First-principles data

compound  space group  case  theory  result
vacancy-ordered double perovskite Rb$_{2}$MnCl$_{6}$  Fm$\bar{3}$m  -  PBE  highest magnetic moment on any atom 2.76 Bohr magnetons; spontaneous magnetization 0.00 T; FM stabilisation energy against the most favourable competing order -3 meV per magnetic atom
hexagonal VWC$_{2}$  P6$_{3}$/mmc  compare: mixture  PBEsol against the same mixture  energy above the competing phase assemblage at the GGA-PBEsol level 30 meV/atom
CaMgAu2  P21/m  -  r2SCAN  net magnetic moment μ 0.00 μ_B/atom
cubic Cs$_{2}$ThTeO$_{6}$  Fm$\bar{3}$m  -  r2SCAN  heat of formation -2.25 eV atom⁻¹
orthorhombic Tl$_{2}$Cd$_{2}$Te$_{3}$  Cmc2$_{1}$  -  r2SCAN  net magnetic moment μ 0.00 μ_B/atom
hexagonal LaAuSn  P$\bar{6}$m2  spin-restricted  r2SCAN  modulus of elasticity in shear 24 GPa; elastic modulus (E) 63 GPa
L12 MnPd$_{3}$  Pm$\bar{3}$m  transition: Curie  PBE force theorem  paramagnetic Curie temperature θ$_{p}$ (force theorem) 273 K; spin-wave bandwidth (magnetic force theorem) 97 meV
orthorhombic K$_{2}$AgSb  Cmcm  -  r2SCAN with spin-orbit coupling  E$_{g}$ (r2SCAN+SOC) 1.40 eV